DFT results

Crystal & Symmetry & Case & Functional & Result \\
\hline
CsTaOBrCl3 & P1 & - & DFT-r2SCAN & lowest optical phonon at the zone centre (negative if imaginary) 36.91 cm⁻¹ \\
Zr2C & P-3m1 & - & DFT (LDA) & lowest optical phonon at the zone centre (negative if imaginary) 179.1 cm⁻¹ \\
CuLi4KO2Se & P4/mmm & - & PBEsol+U & calculated band gap 1.67 eV \\
VTaZnO6 & P1 & +1% biaxial strain in the (001) plane & HSE12 & calculated smallest direct gap 4.612 eV \\